At the r2SCAN+U level, a (01-12)-oriented surface of alpha-FeF3 (outermost layer a half-occupied layer of F, subsurface F and Fe) shows a surface energy of 0.70 J/m^2.
At the r2SCAN with HSE06 band edges level, As vacancy in Ca2BiO2(AsO4) in Cmc21 (in the growth that favours it most) (remark: further charges may be stable) shows a formation energy at the VBM for charge state +2 of 2.54 eV, a formation energy at the VBM for charge state +1 of 3.30 eV, a formation energy at the VBM for charge state 0 of 4.70 eV, a formation energy at the VBM for charge state -1 of 6.67 eV, a formation energy at the VBM for charge state -2 of 8.48 eV and a formation energy at the VBM for charge state -3 of 10.64 eV.
At the DFT-r2SCAN level, a (100)-oriented surface of YbTl in Pm-3m, #221 (outermost layer a half-occupied layer of Tl, subsurface Yb) shows a work function of 3.95 eV.
According to r2SCAN with HSE06 band edges, an Y monovacancy in Y3IrO6 in R-3, #148 (in the growth regime where the defect forms most readily) (remark: further charges may be stable) has a formation energy at the VBM for charge state -1 of 2.17 eV, a formation energy at the VBM for charge state -2 of 3.48 eV and a formation energy at the VBM for charge state -3 of 5.23 eV.
At the DFT-HSE06 level, a random alloy of Mo0.65Zr0.35Se2 in R3m shows a calculated band-gap energy of 0.42 eV.
According to DFT-r2SCAN, a (101)-oriented surface of BaNd2PtO5 in P4/mbm, #127 (outermost layer Nd, subsurface 2 O, from the bulk band edges) (remark: 4f levels left out) has an ionization energy of 4.09 eV.
At the r2SCAN with HSE06 band edges level, a Be monovacancy in Ag2BeSiS4 in I-4, #82 (remark: further charges may be stable) shows a trap level Et − Ev (2+/+) of 0.07 eV, a trap depth Ec − Et (2+/+) of 3.31 eV, a trap level Et − Ev (+/0) of 0.51 eV and a trap depth Ec − Et (+/0) of 2.87 eV.
According to r2SCAN with HSE06 band edges, a P substitutional on Si in alpha-SrSiO3 (4e Wyckoff site, (x, y, z) = (0, 0.83, 0.25)) has a trap level Et − Ev (+/−) of 4.85 eV and a trap depth Ec − Et (+/−) of 1.57 eV.
At the r2SCAN+rVV10 level, a (11-20)-oriented surface of SnBi3 in R-3m, #166 (outermost layer a half-occupied layer of SnBi, subsurface 2 Bi) shows a tensile surface stress τ averaged over in-plane directions of 0.7 N/m.
At the DFT-HSE06 level, C on O's site in Ba2TiO4 in P21/c (site 4e at 0.14 0.68 0.64) (remark: further charges may be stable) shows a trap level Et − Ev (4+/+) of 2.87 eV, a trap depth Ec − Et (4+/+) of 2.89 eV, a trap level Et − Ev (+/−) of 3.36 eV, a trap depth Ec − Et (+/−) of 2.41 eV, a trap level Et − Ev (−/2−) of 3.99 eV and a trap depth Ec − Et (−/2−) of 1.77 eV.
At the DFT-HSE06 level, a (210)-oriented surface of LiGaSiO4 in Pna21, #33 (outermost layer O, subsurface GaO, from the bulk band edges) shows an ionization energy of 8.43 eV.
At the r2SCAN+rVV10 level, TaIrSe4 in Cm shows an exfoliation energy (E_exf) of 21.9 meV Å⁻², an exfoliation energy of 77 meV atom⁻¹ and a vacuum level shift ΔE_vac across the layer of 0.06 eV.
According to DFT-HSE06, C18H18Bi2Br6S4 in P-1, #2 has a calculated monolayer bandgap Eg of 2.98 eV.
At the r2SCAN with HSE06 band edges level, S on the Cd site in Cd4OS3 in Pmn21, #31 (Wyckoff position 2a at (0, 0.82, 0.45), chemical potentials most favourable to the defect) shows a ΔHf (EF = E_VBM + Eg/2) of 3.77 eV.
At the DFT-HSE06 level, P on Te's site next to a vacancy of Te in zinc-blende CdTe in F-43m (remark: shallow levels aren't counted) shows a highest thermodynamically stable charge state of 1 e.
According to DD-RSH-CAM, Zn on the Ba site in BaZnF4 in Cmc21, #36 has a trap level Et − Ev (0/2−) of 8.79 eV and a trap depth Ec − Et (0/2−) of 2.39 eV.